Computed values

Crystal & Space group & Case & Theory & Result \\
\hline
As1 Nb3 P3 Ta1 & Pmm2, #25 & Vac_Nb^0 (next to 4 As and 2 P), 32-atom cell, from the pure elements & r2SCAN & defect formation energy 3.95 eV \\
Cl4 K2 Pd1 & P4/mmm, #123 & Vac_Cl^0, 28-atom cell & r2SCAN & mean outward shift of the defect site's first shell of neighbours 0.105 Å; largest shift of a host atom 0.233 Å \\